Computed values

tetragonal CsTlMoO4 in No. 82 was studied in r2SCAN, where its calculated band gap equals 3.51 eV. Within HSE06 with spin-orbit coupling, monoclinic cesium tetraiodomercurate in No. 11 is found to have a calculated band gap of 2.62 eV. cubic CoTi2S4 in No. 227 was studied in PBEsol, where its calculated band gap equals 0.00 eV. Within HSE06, rhombohedral NaLuTi2O6 in No. 146 is found to have a calculated band gap of 5.36 eV.